Simulation summary

We ran hybrid DFT (HSE06) on trigonal GaAl3As2Sb2(11-20) (space group P3m1) (6.3 Å film) and found that its electron affinity is 4.33 eV.

We ran DFT (r2SCAN) on tetragonal Cs3ReO4(1 0 0) (space group I-42m) (10.1 Å film) and found that its avg. NN distance rNN is 2.255 Å, its height difference between the highest and lowest nuclei in the film is 8.895 Å and its smallest interatomic separation is 1.802 Å.

We ran DFT (r2SCAN) on neutral Cu_i in tetragonal Ba2Sr2Cu (space group P4/mmm) (30-atom cell) and found that its maximum displacement of a host atom from its unrelaxed position is 0.086 Å.

When rhombohedral Co2Pd3Ni2(11-20) (space group R3m) (6.5 Å film) is calculated with DFT-PBEsol, the calculated bandgap is 0.00 eV.

We ran DFT (r2SCAN) on tetragonal WRu2(0 0 1) (space group I41/amd) (11.7 Å film) and found that its density of states N(E) averaged over approximately EF ± 0.2 eV is 0.822 states/eV per atom.

We ran DFT (LDA) on Ni_Pd (site 2 of 3) in orthorhombic Ba2Pd4SnSb3 (space group C222) (1 in 12) and found that its density of states N(E) averaged over approximately EF ± 0.4 eV is 0.544 states/eV per atom.

When the (100) surface of Sc4GeO8 (space group C2/m) (5.0 Å film) is calculated with HSEsol, the calculated direct band gap is 4.514 eV.

We ran DFT (r2SCAN) on beta-Nb2C (space group P-31m) and found that its density of states N(E) averaged over approximately EF ± 0.4 eV is 0.451 states/eV per atom.

When MnNi3Ga2 (space group P-3m1) is calculated with hybrid DFT (HSE06), the density of states N(E) averaged over approximately EF ± 0.2 eV is 0.422 states/eV per atom, the spin polarization ratio near the Fermi energy is -46.91 % and the largest local spin magnetic moment μ_spin is 4.085 μ_B.

When Br_Se (next to 3 W) in rhombohedral TaWS2Se2 (space group R3m) (1 in 8) is calculated with TM (remark: doubtful: the average over energy may be far from the value at the Fermi level itself, and can even change the other way), the density of states N(E) averaged over approximately EF ± 0.4 eV is 0.387 states/eV per atom.

When rhombohedral Mg4PtSi2(11-20) (space group R-3m) (11.0 Å film) is calculated with hybrid DFT (HSE06), the density of states N(E) averaged over approximately EF ± 0.2 eV is 0.373 states/eV per atom.

We ran optPBE-vdW on orthorhombic GdRhSi(1 1 0) (space group Pnma) (3.7 Å film) and found that its WF is 3.57 eV.